Computed values

[GGA-PBEsol] PtCuAl4 (R-3m), (11-20) surface, 6.2 Å film (remark: doubtful): DOS within ~0.2 eV of EF = 0.421 states/eV per atom
[GGA-PBEsol] WTiC2 (P-6m2), (11-20) surface, 3.6 Å film (remark: doubtful: the k-mesh, or the interpolation on it, may be too coarse): DOS within ~0.2 eV of EF = 0.639 states/eV per atom
[GGA-PBE] cobalt nickel silicide CoNiSi₂ (#31), (010) face, t_film = 10.4 Å: DOS within ~0.2 eV of EF = 0.710 states/eV per atom
[DFT-LDA] molybdenum boride Mo₃B₂ (#127), (100) face, t_film = 6.0 Å: DOS within ~0.2 eV of EF = 0.518 states/eV per atom
[r²SCAN+rVV10] 1T-CrTe2 (P-3m1): DOS within ~0.2 eV of EF = 0.415 states/eV per atom, ⟨vF⟩ = 6.451 10⁵ m/s, spin polarisation in the vicinity of the Fermi level = 31.48 %, largest on-site spin moment = 3.065 μB
[GGA-PBE] Ni2SeS (P-6m2), (11-20) surface, 5.4 Å film: DOS within ~0.2 eV of EF = 0.805 states/eV per atom
[GGA-PBEsol] nickel tin antimonide Ni₃Sn₂Sb₂ (#12), (001) face, t_film = 15.4 Å: DOS within ~0.2 eV of EF = 0.509 states/eV per atom
[DFT-LDA] 4H(b)-tantalum diselenide, 2D form, 1 ML: DOS within ~0.2 eV of EF = 0.603 states/eV per atom
[r2SCAN meta-GGA] Au3Cu (Pm-3m), (111) surface, 9.2 Å film (remark: doubtful): DOS within ~0.2 eV of EF = 0.248 states/eV per atom
[GGA-PBE] C1 Ge2 Si3 (#119), (100) face, t_film = 7.2 Å: DOS within ~0.2 eV of EF = 0.230 states/eV per atom
[GGA-PBEsol] CoSi2, (110) film, about 9 Å thick: DOS within ~0.2 eV of EF = 0.536 states/eV per atom
[GGA-PBEsol] Ru-Ni compound Ru₃Ni (#47), (110) face, t_film = 4.3 Å: DOS within ~0.2 eV of EF = 1.242 states/eV per atom
[GGA-PBEsol] platinum nickel germanide PtNiGe₂ (#31), (100) face, t_film = 7.2 Å: DOS within ~0.2 eV of EF = 0.473 states/eV per atom
[optB88-vdW] manganese iron telluride Mn₃FeTe₄ (#164): DOS within ~0.2 eV of EF = 0.752 states/eV per atom, spin polarisation in the vicinity of the Fermi level = -6.94 %, largest on-site spin moment = 3.498 μB
[GGA-PBEsol] calcium aluminum carbide CaAl₂C₂ (#10): DOS within ~0.2 eV of EF = 0.270 states/eV per atom
[GGA-PBE] gold germanide AuGe₂, thin (311)-oriented layer, about 8 Å thick, with indium in place of the outermost germanium (remark: doubtful): DOS within ~0.2 eV of EF = 0.381 states/eV per atom